bulk α (corundum, R-3c) Ga2O3
functional: one-shot HSE06 on r2SCAN+rVV10 orbitals and geometries
remark: not checked against measurements
excess energy over the bulk β (C2/m) phase: 72.4 meV per cation

wet-etch step in which HCl in water breaks the In-O bond of the In2O3 cluster model In(OH)F(H2O)-OIn(OH)2(H2O), with 3 extra waters treated explicitly, 1 mol L⁻¹ preassembled etchant, metal first coordinates the incoming group
functional: PBE0-D3(BJ)/SMD//B3LYP-D4
remark: this method missed its lab check; includes the metal's uptake of water; the metal may hold too few waters; forms with a further bridge, which can be much lower, were left out
first transition-state free energy referenced to the reactants at infinite separation (indium–chlorine bond formation, 25 °C): -62.1 kJ/mol
G_rel of the intermediate after coordination of a new non-water ligand to the metal and before bond cleavage (25 °C, reference: separated reactants): -114.4 kJ/mol
free energy of the second transition state (In–O bond breaking) relative to the isolated reactants at 25 °C: -82.0 kJ/mol
Gibbs free energy of the product complex relative to the separated reactants at 25 °C: -85.9 kJ/mol

reaction Ta((CH3)3CN)* → Ta* + (CH3)3CN* on Al-terminated Al3Ta(110) precovered with 17.2 Al per nm², surface cell area 1.4 nm²
functional: rev-vdW-DF2
remark: this method missed its lab check on clean surfaces' barriers; the barrier may be far too high, as the path may not begin at the reactant's lowest pose; the surface itself rearranges; a lower path, on which other bonds change too, may exist; the clean surface was searched harder than the layer; only an estimate, as no saddle converged
transition-state destabilisation relative to the clean surface, both energies referenced to the gas (positive = less stable): 0.98 eV

abstraction Ta(CH3O)5(g) + O(g) → Ta(CH3O)4(HCHO)(g) + OH(g)
functional: transition-state theory with Eckart tunneling on ωB97M-V//ωB97X-D3(BJ)
remark: not checked against measurements; overstated, as the saddle lies below the reactants
decadic logarithm of the fraction of reactive collisions in the infinite-pressure limit at 100 °C: 0.0
decadic logarithm of the fraction of reactive collisions in the infinite-pressure limit at 200 °C: -0.3
decadic logarithm of the fraction of reactive collisions in the infinite-pressure limit at 300 °C: -0.8
decadic logarithm of the fraction of reactive collisions in the infinite-pressure limit at 400 °C: -1.1